Simulation summary

formula, symmetry, method, cell volume per atom [Å³ per atom]
Ga2Mg3Sr, C2/m, DFT (r2SCAN), 24.1